Computed values

1. atomic H adsorbed on Al/Ni-terminated NiAl(110) precovered with 6.4 Al(CH3) per nm², slab area 0.94 × 10⁻¹⁴ cm² per cell: rev-vdW-DF2 net charge of the adsorbed species by Bader analysis -0.34 e, work function change upon adsorption, ΔΦ -0.01 eV, harmonic ν_max of the adsorbate 1125 cm^-1
2. MeCp adsorbed on Rh(111): rev-vdW-DF2 net charge of the adsorbed species by Bader analysis -0.12 e, ΔWF on adsorption, 1.01 nm² per adsorbate -1.01 eV, harmonic ν_max of the adsorbate 3082 cm^-1
3. H2O at the mono-H-terminated Si(110) surface, one H per topmost Si, non-dissociative adsorption, θ = 0.80 nm⁻²: r²SCAN+rVV10 net charge of the adsorbed species by Bader partitioning -0.01 e, adsorption-induced vacuum level shift -0.03 eV
4. octafluorocyclobutane adsorbed on bare Cu2O(111), coverage 0.81 per nm², intact: r²SCAN+rVV10 (remark: the surface is metastable, as it has a lower form) net charge of the adsorbed species by Bader partitioning -0.07 e, adsorption-induced vacuum level shift -0.21 eV
5. cyclo[CCCHCHCHCH] adsorbed on Ru(10-11): rev-vdW-DF2 net charge of the adsorbed species by Bader analysis -0.76 e, ΔWF on adsorption, 0.93 nm² per adsorbate -0.63 eV, harmonic ν_max of the adsorbate 3071 cm^-1
6. surface-bound MoO(acac) on Mo(110), acac: acetylacetonate: rev-vdW-DF2 net charge of the adsorbed species by Bader analysis -2.06 e, ΔWF on adsorption, 1.12 nm² per adsorbate -0.53 eV, harmonic ν_max of the adsorbate 3018 cm^-1
7. AlH(CH3)2I on the Al-terminated (001) surface of θ-phase CuAl2: rev-vdW-DF2 net charge of the adsorbed species by Bader analysis -0.84 e, ΔWF on adsorption, 1.46 nm² per adsorbate 0.15 eV, harmonic ν_max of the adsorbate 3008 cm^-1
8. PH3 adsorbed on bare amorphous InGaZnO4, coverage 0.86 per nm², intact: r²SCAN+rVV10 (remark: one small patch, and a learned potential made the glass) net charge of the adsorbed species by Bader partitioning 0.21 e, adsorption-induced vacuum level shift -0.91 eV
9. ZrCp(NMe2)3 adsorbed on hydroxylated hexagonal La2O3(0001), with 10.0 OH per nm², non-dissociative adsorption, θ = 0.83 nm⁻²: r²SCAN+rVV10 (remark: one of several forms of this termination; the surface is metastable, as it has a lower form) net charge of the adsorbed species by Bader partitioning -0.04 e, adsorption-induced vacuum level shift 0.56 eV
10. CCHCHCHCC adsorbed on Mo/N-terminated β-Mo2N(001): rev-vdW-DF2 net charge of the adsorbed species by Bader analysis -2.02 e, ΔWF on adsorption, 1.08 nm² per adsorbate -0.08 eV, harmonic ν_max of the adsorbate 3052 cm^-1
11. trisilylamine adsorbed on fluorinated β-Ga2O3(010), with 2.9 terminal F and 8.7 bridging F per nm², non-dissociative adsorption, θ = 0.73 nm⁻²: r²SCAN+rVV10 (remark: the surface is metastable, as it has a lower form; at best metastable, as a reacted form is lower in r2SCAN+rVV10) net charge of the adsorbed species by Bader partitioning 0.27 e, adsorption-induced vacuum level shift -0.94 eV
12. Si2H6 adsorbed on β-Si3N4(0001) with 6.0 OH and 6.0 NH per nm², coverage 0.67 per nm², intact: r²SCAN+rVV10 (remark: the surface is metastable, as it has a lower form; some Bader basins are ill defined) net charge of the adsorbed species by Bader partitioning 0.03 e